According to r2SCAN with spin–orbit coupling, Sc₂CoPt (P4/mmm) has a magnetic anisotropy constant of 0.28 MJ/m³, a magnetic anisotropy energy of 0.12 meV per magnetic atom and a spin magnetisation of 0.11 T.
At the r2SCAN level, Y₆GaSi₂ (Immm) shows an interband ε2 (0.5 eV) of 43, an interband ε2 (0.75 eV) of 28, an interband ε2 (1 eV) of 23, an interband ε2 (1.25 eV) of 25, an interband ε2 (1.5 eV) of 24 and an interband ε2 (2 eV) of 19.
According to r2SCAN, AgTaO₃ (P4/mbm) has a nearest neighbours (Ta–O) of 1.98 Å and a nearest neighbours (Ag–O) of 2.55 Å.
At the r2SCAN level, Sc₆PS₄ (Cmcm) shows a nearest neighbours (Sc–S) of 2.49 Å and a nearest neighbours (Sc–P) of 2.61 Å.
At the HSE06 level, C₁₂H₁₃ClN₂O (Pmn2₁) shows a calculated band gap of 3.85 eV.
According to r2SCAN, Ba₅Ag₂AuO (Cmc2₁) has an electrons per atom (filled shells, Ba 5p) of 5.9, a band centre from the Fermi level (filled shells, Ba 5p) of -14.34 eV, an electrons per atom (filled shells, Ag 4d) of 9.9, a band centre from the Fermi level (filled shells, Ag 4d) of -4.87 eV, an electrons per atom (filled shells, Au 5d) of 9.8 and a band centre from the Fermi level (filled shells, Au 5d) of -4.88 eV.
According to r2SCAN, Mg₃Ag₄Zn₂ (C2/m) has a states at the Fermi level of 0.24 per eV per atom.
According to r2SCAN shifted to the HSE06 gap, ReP₂O₇ (P-1) has an onset of direct absorption at 1 per μm of 3.48 eV, a calculated onset above band gap of 0.14 eV, an onset of direct absorption at 10 per μm of 3.81 eV, a direct absorption at 589 nm of 0.00 per μm and an efficiency of an ideal solar cell 0.5 μm thick by direct absorption of 1.4 %.
According to r2SCAN+rVV10, La₆Bi₂Sb₃Te (C2/m) has a bulk modulus of 57 GPa.
According to r2SCAN, La₈CoRuRh₂ (P2/m) has a mean Bader basin volume (La) of 31.2 Å³, a mean Bader basin volume (Co) of 29.1 Å³, a mean Bader basin volume (Ru) of 35.8 Å³ and a mean Bader basin volume (Rh) of 35.2 Å³.
According to r2SCAN, FeCo2RhN (P4/mmm) has an interband ε2 (3 eV) of 14 and an interband ε2 (5 eV) of 8.2.
At the r2SCAN level, Ti₂MoZn (P4/mmm) shows a volume of 15.4 Å³/atom.
According to r2SCAN, Ti₃Ni₂Ir₂ (C2/m) has a states at the Fermi level per eV per atom of its element (Ti 3d) of 0.88, a states at the Fermi level per eV per atom of its element (Ni 3d) of 0.43 and a states at the Fermi level per eV per atom of its element (Ir 5d) of 0.30.
According to r2SCAN, Ti₄MoCo₅ (P4/mmm) has a bulk modulus of 172 GPa.
According to r2SCAN, Sc₃GaB₄ (Pmmm) has an interband ε2 (3 eV) of 12 and an interband ε2 (5 eV) of 9.5.
At the r2SCAN+rVV10 level, Sr₆As₃N (P2₁/c) shows a distance to the next valence band of 0.00 eV.